First-principles data

According to DFT-r2SCAN, an O atom (bonded to 1 In, 1 Ga and 2 Zn; 2.51 Å from the defect) at interstitial H (charge -1; as H on metal; nearest metals Zn at 1.7 Å, In at 2.0 Å, Ga at 3.0 Å, In at 3.3 Å and Zn at 3.4 Å) in amorphous In-Ga-Zn oxide (In:Ga:Zn = 3:2:1) (remark: such values missed their lab check; a learned potential made the glass; usually not the lowest form at this charge; includes a lasting rearrangement of the glass) has a ¹⁷O quadrupole coupling constant (C_Q) of -3.44 MHz and an electric field gradient asymmetry parameter of 0.67.